Computed values

Formula; Symmetry; Functional; Result
orthorhombic Ce5ON4; No. 71; r²SCAN; "nearest neighbours (Ce–N) 2.49 Å; nearest neighbours (Ce–O) 2.54 Å"
Mg4MnTe4S; I-4; r²SCAN+rVV10; "nearest neighbours (Mg–S) 2.47 Å; nearest neighbours (Mn–Te) 2.72 Å"
Nd5CuBi3; P63/mcm; r²SCAN+rVV10; "nearest neighbours (Nd–Cu) 2.94 Å; nearest neighbours (Nd–Bi) 3.24 Å; nearest neighbours (Nd–Nd) 3.26 Å"
rhombohedral SrCoGe2 (strontium cobalt germanide); No. 166; r²SCAN; "nearest neighbours (Co–Ge) 2.44 Å; nearest neighbours (Sr–Ge) 3.16 Å"
rhombohedral SrPd4Cu2Ga intermetallic; No. 166; r²SCAN; "nearest neighbours (Pd–Ga) 2.43 Å; nearest neighbours (Pd–Cu) 2.52 Å; nearest neighbours (Sr–Pd) 3.13 Å"
monoclinic Ba2Cu2PaS5 (barium copper protactinium sulfide); No. 12; r²SCAN; "nearest neighbours (Cu–S) 2.30 Å; nearest neighbours (Pa–S) 2.69 Å; nearest neighbours (Ba–S) 3.08 Å"
orthorhombic La2Mg4NiRh intermetallic; No. 38; r²SCAN; "nearest neighbours (La–Rh) 2.70 Å; nearest neighbours (Mg–Ni) 2.75 Å; nearest neighbours (Mg–Rh) 2.76 Å; nearest neighbours (La–Ni) 2.78 Å"
monoclinic Ca3YMn3O3(BO3)4; No. 6; r²SCAN+U; "nearest neighbours (B–O) 1.36 Å; nearest neighbours (Mn–O) 1.87 Å; nearest neighbours (Ca–O) 2.22 Å; nearest neighbours (Y–O) 2.28 Å"
tetragonal Sr2MgIrO6 (strontium magnesium iridium oxide); No. 87; r²SCAN; "nearest neighbours (Ir–O) 1.92 Å; nearest neighbours (Mg–O) 2.04 Å; nearest neighbours (Sr–O) 2.61 Å"
triclinic C16H21NOTi; No. 2; r²SCAN+rVV10; "nearest neighbours (H–C) 1.08 Å; nearest neighbours (N–C) 1.36 Å; nearest neighbours (C–C) 1.38 Å; nearest neighbours (C–O) 1.38 Å; nearest neighbours (N–Ti) 1.99 Å"
pyrite-type PdSb2; -; r²SCAN; nearest neighbours (Pd–Sb) 2.70 Å
monoclinic ordered PtSe0.5S1.5; No. 12; r²SCAN+rVV10; "nearest neighbours (Pt–S) 2.39 Å; nearest neighbours (Pt–Se) 2.48 Å"
orthorhombic Na2Ba4Mo2O11 (sodium barium molybdenum oxide); No. 38; r²SCAN; "nearest neighbours (Mo–O) 1.79 Å; nearest neighbours (Na–O) 2.22 Å; nearest neighbours (Ba–O) 2.67 Å"
triclinic C3H20Cl2N2O5Pt; No. 2; r²SCAN+rVV10; "nearest neighbours (H–O) 0.97 Å; nearest neighbours (N–H) 1.03 Å; nearest neighbours (H–C) 1.09 Å; nearest neighbours (Pt–O) 2.00 Å; nearest neighbours (Pt–Cl) 2.32 Å"
monoclinic SrInPaO5 (strontium indium protactinium oxide); No. 15; r²SCAN; "nearest neighbours (In–O) 2.04 Å; nearest neighbours (Pa–O) 2.14 Å; nearest neighbours (Sr–O) 2.50 Å"
Ti3Fe8Si; R3m; r²SCAN; "nearest neighbours (Fe–Fe) 2.38 Å; nearest neighbours (Ti–Fe) 2.75 Å; nearest neighbours (Fe–Si) 2.77 Å"
tetragonal Ag5ICl8; No. 119; r²SCAN+rVV10; "nearest neighbours (Ag–Cl) 2.44 Å; nearest neighbours (I–Cl) 2.56 Å"
orthorhombic ZnInCrSe4 (zinc indium chromium selenide); No. 74; r²SCAN; "nearest neighbours (Zn–Se) 2.46 Å; nearest neighbours (Cr–Se) 2.56 Å; nearest neighbours (In–Se) 2.70 Å"
monoclinic PbFe3(P2O7)2; No. 14; r²SCAN+U; "nearest neighbours (P–O) 1.51 Å; nearest neighbours (Fe–O) 2.08 Å; nearest neighbours (Pb–O) 2.61 Å"
monoclinic Rb2ZrMo3O12 (rubidium zirconium molybdenum oxide); No. 15; r²SCAN; "nearest neighbours (Mo–O) 1.72 Å; nearest neighbours (Zr–O) 2.07 Å; nearest neighbours (Rb–O) 2.91 Å"
tetragonal Cs4Hg3Br10 (cesium mercury bromide); No. 139; r²SCAN+rVV10; "nearest neighbours (Hg–Br) 2.72 Å; nearest neighbours (Cs–Br) 3.58 Å"
rhombohedral Cu6Si (copper silicide); No. 166; r²SCAN; "nearest neighbours (Cu–Cu) 2.43 Å; nearest neighbours (Cu–Si) 2.43 Å"
cubic LuPo; No. 225; r²SCAN+rVV10; nearest neighbours (Lu–Po) 3.09 Å
tetragonal CrMnAl intermetallic; No. 107; r²SCAN; "nearest neighbours (Cr–Mn) 2.58 Å; nearest neighbours (Mn–Al) 2.65 Å"